First-principles data

| formula | symmetry | method | highest polar longitudinal frequency [cm-1] |
|---|---|---|---|
| Ba3ZnTa2O9 | P-3m1 | r2SCAN | 812 |